DFT results

When ordered BeSiAs<sub>0.5</sub>P<sub>1.5</sub> (space group C2) is calculated with r2SCAN+D3(BJ), the hole eff. mass (directional harmonic avg.) is 0.282 mₑ.